formula & system & functional & remark & intrinsic coercive field from the path's steepest slope (forward) [MV/cm] & intrinsic coercive field from the path's steepest slope (backward) [MV/cm] \\
\hline
polar orthorhombic (Pca21) HfO2 with In on 6.25% of the cation sites and Nb on 6.25% of the cation sites & stress-free, one quasi-random Hf28In2Nb2O64 cell, uniform polarization reversal through the tetragonal structure & LDA & the same calculation in r2SCAN+rVV10 missed its lab check; the tetragonal structure is distorted; real films switch at far lower fields & 18.8 & 19.4 \\